When the surface reaction CH3N(CH2)CH2_ads → CH3NCH2_ads + CH2_ads at the Al/Sc-terminated (111) surface of Al3Sc is calculated with harmonic transition-state theory on RPBE//rev-vdW-DF2, the base-10 logarithm of the forward reaction rate constant in s⁻¹ at 200 °C is 0.1, the base-10 logarithm of the forward reaction rate constant in s⁻¹ at 300 °C is 2.4, the base-10 logarithm of the forward reaction rate constant in s⁻¹ at 400 °C is 4.0 and the log10 of the reverse rate constant in s⁻¹ at 300 °C, per site at unit coverages is -5.3.
We ran r2SCAN+rVV10 on the reaction O-SiPh(OMe)2* + H2O → O-SiPh(OH)(OMe)* + MeOH (co-reactant's ligand exchange; following O-H* + SiPh(OMe)3 → O-SiPh(OMe)2* + MeOH; the grafted Si is bonded to one O of the surface) on amorphous SiO2 surface with an OH density of 4.1 nm⁻² (slab model with a 1.45 nm² lateral cell) (remark: this method missed its lab check on barriers; a higher saddle may lie on the way; one patch of a glass that a learned potential made) and found that its activation energy with respect to the adsorbed reactant is 1.13 eV, its ΔE‡ measured from the infinitely separated reactants is 0.49 eV and its activation energy of the reverse reaction starting from the adsorbed products is 0.68 eV.
We ran r2SCAN on HSE06 geometries on a Mo interstitial defect (Mo_i) in monoclinic hafnium oxide (charge +1, spin 1/2, about C1 symmetry, nucleus: O with 4 Hf at 2.14 to 2.36 Å, 2.82 Å from the atom with the most spin) (remark: in a test radical the isotropic part was over 25% off the all-electron value) and found that its isotropic hyperfine parameter a for ¹⁷O is -27.9 MHz and its anisotropic part b of the ¹⁷O hyperfine interaction (A∥ = a_iso + 2b) is -6.11 MHz.
When an O atom (bonded to 1 Ga and 2 Zn; to 1 In, 1 Ga and 2 Zn without the defect; 2.90 Å from the defect) at an O vacancy holding one H (charge -1; as H on metal; the missing O was bonded to 2 In and 1 Ga; nearest metals Ga at 2.0 Å, In at 2.6 Å, In at 2.9 Å, Ga at 2.9 Å and Zn at 3.3 Å) in low-density amorphous InGaZnO4 (5.53 g/cm³) is calculated with DFT (r2SCAN) (remark: not checked against measurements; a learned potential made the glass; metals trap two of the electrons, and in HSE06 such forms are almost never as stable as charge +1; without the cell's charged background, about 0.2 eV higher per unit of positive charge; with the core hole its sign may differ), the O 1s XPS binding energy shift (initial-state approximation) referenced to the mean of all O sites in the defect-free film is -0.64 eV and the O 1s binding energy shift in the initial-state approximation, relative to the same atom without the defect is -0.33 eV.